Computed values

At the r2SCAN level, AgCuS [Cmcm] shows a mean on site force constant (Ag) of 67 N/m, a mean on site force constant (Cu) of 72 N/m and a mean on site force constant (S) of 145 N/m. According to r²SCAN+U, dilithium manganese silicate [Pmn2_1] has a rms displacement along one axis at 298 K (Li) of 0.102 Å, a rms displacement along one axis at 298 K (Mn) of 0.088 Å, a rms displacement along one axis at 298 K (Si) of 0.069 Å and a rms displacement along one axis at 298 K (O) of 0.085 Å.